Simulation summary

At the hybrid DFT (HSE06) level, the aluminum–nitrogen complex (Al$_{\mathrm{Zr}}$–N$_{\mathrm{O}}$) in m-ZrO$_{2}$ (charge +1, spin 1/2, on the O site with 3 Zr at a mean 2.09 Å, about C1 symmetry, nucleus: Zr with 6 O at 2.03 to 2.30 Å and 1 N at 2.24 Å, 2.24 Å from the atom with the most spin) (remark: this charge is never the stable one; the isotropic part lacks core polarization) shows an axial ⁹¹Zr hyperfine coupling b (A∥ = a + 2b) of 0.62 MHz.
According to r²SCAN on HSE06 geometries, the zinc–zirconium complex (Zn$_{\mathrm{Al}}$–Zr$_{\mathrm{Al}}$) in alpha-Al$_{2}$O$_{3}$ (R$\bar{3}$c) (charge -1, spin 1/2, about C1 symmetry, nucleus: Zr with 6 O at 1.96 to 2.23 Å, part of the defect and with the most spin) (remark: hardly checked against measurements for such a metal; the orbital term is left out, and may be large; the isotropic part lacks core polarization; in a test radical the isotropic part was over 25% off the all-electron value) has an axial ⁹¹Zr hyperfine coupling b (A∥ = a + 2b) of 24.8 MHz.
According to DD-PBE0 on HSE06 geometries, the carbon–tungsten complex (C$_{\mathrm{O}}$–W$_{\mathrm{Hf}}$) in HfZrO$_{4}$ (Pc) (polar orthorhombic phase, Hf and Zr in alternate (001) planes, charge -1, spin 1/2, on the O site with 1 Hf and 2 Zr at a mean 2.11 Å, about C1 symmetry, nucleus: Zr with 6 O at 2.10 to 2.28 Å and 1 C at 2.15 Å, 3.53 Å from the atom with the most spin) (remark: hardly checked against measurements for such a metal; the isotropic part lacks core polarization) has an axial ⁹¹Zr hyperfine coupling b (A∥ = a + 2b) of 0.90 MHz.